| Crystal | Symmetry | Case | Method | Remark | Result |
|---|---|---|---|---|---|
| β-Si3N4(0001) slab terminated by 6.0 NH2 and 6.0 NH per square nanometer of surface | - | surface N atom (bonded to 2 H and Si, and to Co of the adsorbate; donating an H bond to N; level with the adsorbate-free surface's top heavy atom) beside the adsorbed product of the step Co(CO)3(NO) → Co(CO)2(NO)* + CO, areal coverage of 0.67 per square nanometer | r2SCAN ΔSCF on r2SCAN+rVV10 geometries | its lab check passed, but had no case like this; the product may have lower forms | N 1s core-level binding energy (CLBE, from the surface's pre-adsorption vacuum level, aligned to one measured peak) 402.55 eV; N 1s BE shift from the substrate signal 2.13 eV; N 1s BE shift from the substrate line (initial-state part only) 1.63 eV; screening component of the substrate-referenced nitrogen 1s binding-energy shift 0.50 eV |
| Ir monomer on a pseudomorphic Cu monolayer supported on Ir(111) | - | - | transition-state theory on r2SCAN+rVV10 | not checked against measurements; it's partly embedded in the top layer; the added element's arrangement is assumed | hopping rate per path in the easiest direction at 25 °C 35 s⁻¹; hopping rate per path in the easiest direction at 100 °C 6500 s⁻¹; hopping rate per path in the easiest direction at 250 °C 2.4e+06 s⁻¹; hopping rate per path in the easiest direction at 400 °C 6.6e+07 s⁻¹ |
| Y2Si2O7 glass | - | one triplet O2 molecule, most stable site in a single supercell, center 2.36 Å from the nearest unperturbed host atom, shortest guest–host distance d(O–Y) = 2.55 Å | r2SCAN on r2SCAN+rVV10 geometries | not checked against measurements; a learned potential made the glass; the search can miss sites where the gas takes an electron or reacts | incorporation energy E_inc (free-gas reference, negative means bound) 0.45 eV |
| reaction 6 AlH3(N(CH3)3)(g) + RuO4(g) → RuAl6(s) + 6 N(CH3)3(g) + 5 H2(g) + 4 H2O(g) | - | - | optB88-vdW//rev-vdW-DF2 | this method missed its lab check, putting depositions too far uphill | reaction energy from total electronic energies -7.07 eV; ΔG_rxn (200 °C, each gas at 1 bar) -11.51 eV; ΔG_rxn (300 °C, each gas at 1 bar) -12.51 eV; ΔG_rxn (400 °C, each gas at 1 bar) -13.51 eV |
| amorphous HfO2 with a surface OH density of 6.7 nm⁻² | - | N atom (bonded to 2 H and C, and to Hf of the surface) of intact adsorbed tBuNH2, areal coverage of 0.84 per square nanometer | PBEsol ΔSCF on r2SCAN+rVV10 geometries | not checked against measurements; one small patch, and a learned potential made the glass | core-level N 1s binding-energy shift (relative to N bonded to 2 H and C in gaseous tBuNH2) -0.43 eV |
| α-cristobalite SiO2(101) with 4.9 single silanols per nm² | - | band of the Si-O stretch of O bonded to Hf and Si (mixed with the Hf-O stretch of O bonded to Hf and Si; one mode per cell) at the reacting site after the step Hf-O-H* + Hf(NMe2)4 → Hf-O-Hf(NMe2)3* + HNMe2 (earlier: HfCl4 binds at O-H and loses Cl as HCl, then H2O replaces the grafted group's Cl with OH, releasing HCl (three times)), 1.6 nm² cell | rev-vdW-DF2 | such values missed their lab check in r2SCAN+rVV10; the product may have lower forms | harmonic vibrational frequency 1014 cm-1 |
| additional iridium atom in an amorphous Si-rich SiN:H matrix with 13 atomic percent hydrogen | - | charge state +3, E_F at midgap, averaged over the lowest-energy site of each cell | r2SCAN+rVV10 on r2SCAN geometries | not checked against measurements; the glass is a bond-switching model | solution energy relative to bulk Ir 3.70 eV; E_sol vs. isolated Ir atom -3.88 eV |
| amorphous InGaO_x (In/Ga = 1/5) | - | O atom (of a hydroxyl; neighbours Ga at 1.88 Å (which has 5 O), Ga at 1.95 Å (4 O); H at 0.993 Å; 0.99 Å from the defect) at an O vacancy with two H 4.0 and 5.8 Å away (charge +2; as one H on metal and a hydroxyl; the missing O was bonded to 3 Ga; the metals nearest to the vacant site are Ga at 2.1 Å, Ga at 2.2 Å, Ga at 2.6 Å, Ga at 2.8 Å and Ga at 3.0 Å) | HSE06 ΔSCF on r2SCAN geometries | a learned potential made the glass; includes a lasting rearrangement of the glass; without the cell's charged background, about 0.2 eV higher per unit of positive charge | XPS chemical shift ΔE_b of the O 1s level relative to its mean in the defect-free film 0.96 eV |
| amorphous GaZnO_x (Ga/Zn = 5/1) | - | O atom (bonded to 2 Ga and 1 Zn; 2.90 Å from the defect) at an O vacancy holding one H (charge +1; as H on metal; the missing O was bonded to 3 Ga; nearest metals Ga at 1.8 Å, Ga at 2.3 Å, Ga at 3.1 Å, Zn at 3.1 Å and Ga at 3.5 Å) | r2SCAN | not checked against measurements; a learned potential made the glass; without the cell's charged background, about 0.2 eV higher per unit of positive charge; with the core hole its sign may differ | initial-state O 1s core-level shift (CLS) from the mean O binding energy in the defect-free film -0.17 eV; initial-state O 1s core-level binding energy shift relative to the same atom in the defect-free structure -0.14 eV |
| the reaction CH2CHCHCO* → CH2CCHCO* + H* on Al/Ru-terminated RuAl(110) | - | - | harmonic transition-state theory on rev-vdW-DF2 | this method missed its lab check on barriers | log10 k_fwd (s⁻¹) at 200 °C 7.7; log10 k_fwd (s⁻¹) at 300 °C 8.8; log10 k_fwd (s⁻¹) at 400 °C 9.5; log₁₀(k_−1/s⁻¹), reverse step, per site with θ = 1 for each reacting adsorbate, T = 300 °C 7.0; reactive sticking coefficient at 300 °C (log10) 0.0 |
| MgZnO2(Pmc21):Nb_Mg 6.25%, 1.3×10²¹ cm⁻³ | - | ordered alloy, periodic dopants in charge state q = 0, undoped lattice parameters from r2SCAN, w/o SOC | LAK on r2SCAN geometries | not checked against measurements | band centre of the minority-spin Nb d states in the conduction band above the VBM 5.85 eV; E_min − E_VBM of the minority-spin Nb d level in the conduction band 5.43 eV; E_top of the minority-spin Nb d conduction-band level − E_VBM 7.02 eV; minority-spin Nb d-level occupancy in the CB 0.0 %; Nb projection of the minority-spin Nb d-like band in the CB 57 % |
| 3C-SiC | F-43m, cubic | Mo atom occupying a C lattice site (Mo(C)), q = +2, Mo displaced from the lattice site after relaxation | r2SCAN + T-matrix | not checked against measurements; the defect's scattering is probably a little low; a charged defect's resonance can depend on the cell's size | lowest frequency of resonant phonon scattering, identified from phase shifts, sharp or broad 3.8 THz |